First-principles data

r²SCAN run on SrCuRhSb2 (P4/nmm), (100) surface, 6.8 Å film finished: DOS near EF (about ±0.2 eV) = 0.519 states/eV per atom
LDA run on orthorhombic SrMg2Rh(001) slab (Cmcm), 4.0 Å film finished: DOS near EF (about ±0.2 eV) = 0.503 states/eV per atom
r2SCAN+D3(BJ)-ATM run on hexagonal MgTi4InN2(11-20) slab (P-6m2), 6.1 Å film (remark: doubtful: it includes the strain energy of another functional's geometry) finished: E_surf = 2.15 J/m2
r2SCAN+SOC run on orthorhombic Y3Pt(100) slab (Pnma), 10.5 Å film (remark: doubtful: it includes the strain energy of another functional's geometry) finished: E_surf = 1.17 J/m2
PBEsol run on monoclinic K2Cd2STe2 (C2/m), neutral interstitial oxygen, 28-atom cell finished: computed largest eigenvalue gap in the neighborhood of the Fermi level = 1.295 eV, computed energy separation between the highest filled and lowest empty states = 1.295 eV
LDA run on W2RuPt (I4/mmm), (100) surface, 5.8 Å film finished: work function = 4.72 eV
PET-OMat-S (machine-learned potential) run on trigonal Ce2O2S(10-11) slab (P-3m1), 12.1 Å film finished: E_surf = 0.94 J/m2
LDA run on tetragonal BaRhIrSn2 (P4/nmm) finished: DOS near EF (about ±0.2 eV) = 0.772 states/eV per atom
r²SCAN run on Cs2Tl3I5 (C2/m) (remark: doubtful) finished: orientationally averaged effective hole mass (harmonic average) = 0.921 m₀
v2-sregTM run on monoclinic Ru5Rh4Pt (Pm), neutral interstitial oxygen, 40-atom cell finished: DOS near EF (about ±0.4 eV) = 1.183 states/eV per atom
HSE06 run on tetragonal MgRuGa(110) slab (I4mm), 11.2 Å film finished: work function = 4.23 eV
vdW-DF-cx run on Ca2LaAg2Ge2, (11-20) thin film, about 11 Å thick (on the ordered crystal's own axes) finished: DOS near EF (about ±0.2 eV) = 0.483 states/eV per atom
PBEsol run on tetragonal Fe2Pt2PdNi3 (P4mm), zinc substitutional on nickel (next to 4 Fe, 6 Ni and 2 Pd), 1 in 12 finished: substitution energy = -0.23 eV
r²SCAN run on SrCa3Cu4 (P3m1), (11-20) surface, 6.2 Å film finished: mean nearest-neighbour (NN) spacing = 2.690 Å, slab thickness d between the centres of the outermost atoms = 4.341 Å, shortest interatomic distance = 2.366 Å
SevenNet-0 (machine-learned potential) run on tetragonal Cu2MnSiS4 (I-42m) finished: formation energy = -0.51 eV/atom
r2SCAN+SOC run on famatinite Cu3SbS4 (I-42m), Pb substituting for Cu (site 2 of 2), 1 in 12 finished: DOS near EF (about ±0.4 eV) = 0.315 states/eV per atom